Simulation summary

| Formula | Space group | Theory | Remark | Result |
|---|---|---|---|---|
| ZrCrSi4C6 | Pmm2 | GGA-PBEsol | - | atomic volume 11.2 Å^3/atom |
| monoclinic Co3RuNi4Si4 | Cc, no. 9 | r2SCAN+rVV10 | doubtful: the cells may be in different spin or electronic states, so their differences needn't come from the stated change | mean density of states in a window of roughly ±0.4 eV centred on EF 0.772 states/eV per atom |